Q: What does r2SCAN+rVV10 give for the reaction Ge-Ge + CH3OH → Ge-OCH3 + H-Ge of one molecule with one Ge-Ge bond in vitreous GeSe (at one 2.55 Å bond picked for a low transition state, with the attacked Ge bonded to 1 Se and 3 Ge, and the leaving Ge to 3 Se and 1 Ge at angles of 110°, 110° and 127° to the bond, at the transition state) (remark: a learned potential made the glass; other bonds change too; the highest of 2 saddles; a higher saddle may lie on the way)?
A: The imaginary normal-mode frequency with the remainder of the glass matrix immobilized is 432 cm⁻¹, the distance between the attacked and leaving Ge atoms is 3.99 Å, the internuclear distance r between the attacked germanium and the oxygen of the attacking molecule is 1.88 Å, the O(molecule)–H(transferred) distance is 1.37 Å and the distance between the leaving Ge and the transferred H is 1.63 Å.

Q: What does r2SCAN+rVV10 give for the reaction Si-O + H2S → Si-SH + H-O of one molecule with one Si-O bond in B/P co-doped amorphous silica (3 B and 2 P per 14 Si, Si28B6P4O75 supercell) (at one 1.6 Å bond picked for a low product, with the attacked Si bonded to 4 O, and the leaving O to 1 B and 1 Si at an angle of 140° to the bond, at the transition state) (remark: the glass is a bond-switching model)?
A: The imaginary normal-mode frequency with the remainder of the glass matrix immobilized is 343 cm⁻¹, the interatomic distance from the attacked Si center to the leaving-group O is 1.86 Å, the internuclear distance r between the attacked silicon and the sulfur of the attacking molecule is 2.55 Å, the S(molecule)–H(transferred) distance is 1.66 Å and the distance between the leaving O and the transferred H is 1.14 Å.

Q: What does r2SCAN+rVV10 give for the reaction Si-CH3 + HBr → Si-Br + CH4 of one molecule with one Si-CH3 bond in Si22C22O33H66 model of organosilicate glass (SiCOH) with a methyl-to-silicon ratio of 1 (at one 1.84 Å bond picked as typical, with the attacked Si bonded to 3 O and 1 C, and the leaving C to 3 H and 1 Si at angles of 109°, 112° and 112° to the bond, at the transition state) (remark: the glass is a bond-switching model)?
A: The imaginary normal-mode frequency with the remainder of the glass matrix immobilized is 147 cm⁻¹, the interatomic distance from the attacked Si center to the leaving-group C is 2.34 Å, the internuclear distance r between the attacked silicon and the bromine of the attacking molecule is 2.99 Å, the Br(molecule)–H(transferred) distance is 2.14 Å and the distance between the leaving C and the transferred H is 1.17 Å.

Task: estimate the r2SCAN+rVV10 result for the reaction S-S + HBr → S-Br + H-S of one molecule with one S-S bond in vitreous GeS2 (at one 2.06 Å bond picked as typical, with the attacked S bonded to 1 S and 1 Ge, and the leaving S to 1 S and 1 Ge at an angle of 94° to the bond, at the transition state) (remark: a learned potential made the glass).
Answer: imaginary normal-mode frequency with the remainder of the glass matrix immobilized 41 cm⁻¹, distance between the attacked and leaving S atoms 2.13 Å, internuclear distance r between the attacked sulfur and the bromine of the attacking molecule 2.69 Å, Br(molecule)–H(transferred) distance 3.74 Å and distance between the leaving S and the transferred H 1.36 Å

Q: What does r2SCAN+rVV10 give for the reaction Si-C + H2S → Si-SH + H-C of one molecule with one Si-C bond in H-free a-SiO_xC_y with 9 at.% C (cell composition Si42C10O64) (at one 1.89 Å bond picked as typical, with the attacked Si bonded to 2 O and 2 C, and the leaving C to 4 Si at angles of 82°, 112° and 120° to the bond, at the transition state) (remark: the glass is a bond-switching model)?
A: The imaginary normal-mode frequency with the remainder of the glass matrix immobilized is 1252 cm⁻¹, the interatomic distance from the attacked Si center to the leaving-group C is 2.37 Å, the internuclear distance r between the attacked silicon and the sulfur of the attacking molecule is 2.37 Å, the S(molecule)–H(transferred) distance is 1.67 Å and the distance between the leaving C and the transferred H is 1.54 Å.

Task: estimate the r2SCAN+rVV10 result for the reaction Si-O + H2S → Si-SH + H-O of one molecule with one Si-O bond in low-k organosilicate glass (SiCOH) with a 1:3 CH3:Si ratio (Si30C10O55H30 supercell) (at one 1.63 Å bond picked for a low product, with the attacked Si bonded to 3 O and 1 C, and the leaving O to 2 Si at an angle of 151° to the bond, at the transition state) (remark: the glass is a bond-switching model).
Answer: imaginary normal-mode frequency with the remainder of the glass matrix immobilized 74 cm⁻¹, interatomic distance from the attacked Si center to the leaving-group O 1.91 Å, internuclear distance r between the attacked silicon and the sulfur of the attacking molecule 2.58 Å, S(molecule)–H(transferred) distance 1.71 Å and distance between the leaving O and the transferred H 1.12 Å

Q: What does r2SCAN+rVV10 give for the reaction W-O + HCl → W-Cl + H-O of one molecule with one W-O bond in vitreous WO3 (at one 1.69 Å bond picked as typical, with the attacked W bonded to 5 O, and the leaving O to 1 W, at the transition state) (remark: a learned potential made the glass; its cells are open ones, with large voids; the attacked bond doesn't fully break)?
A: The imaginary normal-mode frequency with the remainder of the glass matrix immobilized is 693 cm⁻¹, the interatomic distance from the attacked W center to the leaving-group O is 1.77 Å, the internuclear distance r between the attacked tungsten and the chlorine of the attacking molecule is 2.81 Å, the Cl(molecule)–H(transferred) distance is 1.46 Å and the distance between the leaving O and the transferred H is 1.33 Å.

Task: estimate the r2SCAN+rVV10 result for the reaction Si-O + NH3 → Si-NH2 + H-O of one molecule with one Si-O bond in vitreous CaMgSi2O6 (at one 1.6 Å bond picked as typical, with the attacked Si bonded to 4 O, and the leaving O to 1 Si, 1 Mg and 1 Ca at angles of 118° and 144° to the bond, at the transition state) (remark: a learned potential made the glass; other bonds change too; leaves out any barrier to the bond's final parting).
Answer: imaginary normal-mode frequency with the remainder of the glass matrix immobilized 150 cm⁻¹, interatomic distance from the attacked Si center to the leaving-group O 1.65 Å, internuclear distance r between the attacked silicon and the nitrogen of the attacking molecule 2.38 Å, N(molecule)–H(transferred) distance 1.67 Å and distance between the leaving O and the transferred H 0.99 Å

Task: estimate the r2SCAN+rVV10 result for the reaction Si-H + HCl → Si-Cl + H2 of one molecule with one Si-H bond in silicon-rich hydrogenated amorphous silicon nitride (SiN:H) with 13% H (modelled as Si52N56H16) (at one 1.48 Å bond picked as typical, with the attacked Si bonded to 1 H and 3 N, and the leaving H to 1 Si, at the transition state) (remark: the glass is a bond-switching model).
Answer: imaginary normal-mode frequency with the remainder of the glass matrix immobilized 562 cm⁻¹, interatomic distance from the attacked Si center to the leaving-group H 1.74 Å, internuclear distance r between the attacked silicon and the chlorine of the attacking molecule 2.73 Å, Cl(molecule)–H(transferred) distance 1.76 Å and internuclear distance r between the leaving and transferred H atoms 0.86 Å

Q: What does r2SCAN+rVV10 give for the reaction Ti-O + H2S → Ti-SH + H-O of one molecule with one Ti-O bond in vitreous TiO2 (at one 1.88 Å bond picked for a low transition state, with the attacked Ti bonded to 6 O, and the leaving O to 3 Ti at angles of 94° and 131° to the bond, at the transition state) (remark: a learned potential made the glass; other bonds change too; the attacked bond doesn't fully break; a higher saddle may lie on the way)?
A: The imaginary normal-mode frequency with the remainder of the glass matrix immobilized is 659 cm⁻¹, the interatomic distance from the attacked Ti center to the leaving-group O is 2.07 Å, the internuclear distance r between the attacked titanium and the sulfur of the attacking molecule is 2.58 Å, the S(molecule)–H(transferred) distance is 1.55 Å and the distance between the leaving O and the transferred H is 1.24 Å.

Task: estimate the r2SCAN+rVV10 result for the reaction Si-C + HCl → Si-Cl + H-C of one molecule with one Si-C bond in a-SiC:H (42 at.% H, Si40C44H60) (at one 1.88 Å bond picked for a low transition state, with the attacked Si bonded to 3 C and 1 Si, and the leaving C to 2 H and 2 Si at angles of 111°, 111° and 112° to the bond, at the transition state) (remark: the glass is a bond-switching model).
Answer: imaginary normal-mode frequency with the remainder of the glass matrix immobilized 202 cm⁻¹, interatomic distance from the attacked Si center to the leaving-group C 2.23 Å, internuclear distance r between the attacked silicon and the chlorine of the attacking molecule 3.09 Å, Cl(molecule)–H(transferred) distance 1.87 Å and distance between the leaving C and the transferred H 1.23 Å